{"formula": "cubic EuPd2", "sg": "Fd-3m, #227", "case": "europium-151 Mössbauer spectra", "xc": "r2SCAN", "δ(Eu) relative to EuF3 [mm/s]": -6.4, "Eu quadrupole coupling constant [mm/s]": 0.00}
{"formula": "tetragonal Ca5PdGa2", "sg": "I4/mcm, #140", "xc": "r2SCAN", "product of resistivity and electron mean free path along the least favourable axis [×10⁻¹⁶ Ω m²]": 30.8}
{"formula": "monoclinic Eu5SiO4Cl6", "sg": "C2/c, #15", "xc": "r2SCAN", "electron occupation of the 5d subshell per europium atom": 0.8, "normalized first moment of the occupied Eu 5d projected density of states about the VBM [eV]": -6.17, "electron occupation of the 4f subshell per europium atom": 7.0, "normalized first moment of the occupied Eu 4f projected density of states about the VBM [eV]": -0.24, "electron occupation of the 3p subshell per silicon atom": 0.9, "normalized first moment of the occupied Si 3p projected density of states about the VBM [eV]": -7.49}
{"formula": "TiCoRhSi", "sg": "F-43m", "xc": "r2SCAN", "calculated energy gap for the semiconducting spin direction [eV]": 1.06}
{"formula": "tetragonal BaAg6Ge2", "sg": "P4/mmm, #123", "xc": "HSE06", "calculated energy gap [eV]": 0.00}
{"formula": "triclinic Cu3Mo2O8(OH)2", "sg": "P-1, #2", "xc": "r2SCAN+U", "TCW [K]": 3.3}
{"formula": "orthorhombic WPt5", "sg": "Cmmm, #65", "xc": "r2SCAN", "absorption cross section per unit volume of a small sphere in water from 400 to 700 nm [μm²/μm³]": 7.9, "absorption cross section per unit volume of a small sphere in water from 700 to 1350 nm [μm²/μm³]": 2.9}
{"formula": "monoclinic La8IrIn2", "sg": "C2/m, #12", "case": "iridium-193 Mössbauer spectra", "xc": "r2SCAN", "isomer shift (IS) at the Ir site relative to Ir metal [mm/s]": 2.53}
{"formula": "monoclinic La3CoRu", "sg": "P21/m, #11", "xc": "r2SCAN", "absolute value of eQV_zz/h at the ruthenium nucleus [MHz]": 149, "max. NQR freq. (Ru) [MHz]": 40.8}
{"formula": "tetragonal Y2AgAu3Al4", "sg": "P-4m2, #115", "xc": "r2SCAN", "Y-site Vzz [×10²¹ V/m²]": 3.64, "(Vxx − Vyy)/Vzz at the Y site": 0.08, "Ag-site Vzz [×10²¹ V/m²]": -2.71, "(Vxx − Vyy)/Vzz at the Ag site": 0.00}
{"formula": "tetragonal Ta3Mo4Cr", "sg": "P4/mmm, #123", "xc": "r2SCAN", "ħω_p (intraband, unscreened) [eV]": 6.91, "lowest of the three principal unscreened plasma energies [eV]": 6.15, "lowest-energy plasmon [eV]": 11.79, "−ε1/ε2 at 633 nm": 0.14, "fraction of incident sunlight absorbed by an opaque specimen [%]": 34, "daylight transmittance of a 10 nm film [%]": 17}
{"formula": "monoclinic LaMnSe3", "sg": "P21/c, #14", "xc": "r2SCAN+rVV10", "modulus of rigidity (G) [GPa]": 20.3, "modulus of elasticity in tension [GPa]": 53.3, "ν": 0.31, "D_calc [g/cm³]": 5.40, "bulk modulus −V(∂P/∂V) [GPa]": 43.9, "universal anisotropy index A^U": 0.98}
{"formula": "monoclinic ScPd3Pt", "sg": "C2/m, #12", "xc": "r2SCAN", "plasma frequency [eV]": 3.62, "vF,rms [×10⁵ m/s]": 3.83, "ρ0 × λ [×10⁻¹⁶ Ω m²]": 16.9, "ħω_p,min [eV]": 3.15, "ħω_p (max) [eV]": 3.87, "resistivity scaling figure of merit ρλ for the best axis [×10⁻¹⁶ Ω m²]": 14.9}
{"formula": "BaMnIrO6", "sg": "P312", "xc": "r2SCAN+U", "calculated lowest direct bandgap [eV]": 0.75, "calculated electronic band gap Eg with SOC included [eV]": 0.47}
{"formula": "C4H4O4Pb", "sg": "P21/c", "xc": "r2SCAN shifted to the HSE06 gap + SOC", "absorption threshold for vertical transitions at α = 1 μm⁻¹ [eV]": 4.64, "calculated E_onset − Eg [eV]": 0.21, "absorption threshold for vertical transitions at α = 10 μm⁻¹ [eV]": 5.00, "α_direct at λ = 589 nm [per μm]": 0.00, "photovoltaic efficiency limit of a 0.5 μm film from direct optical transitions [%]": 0.0}
{"formula": "monoclinic Y2Ta4In3C3", "sg": "C2/c, #15", "xc": "r2SCAN", "atomic volume [Å3/atom]": 17.3}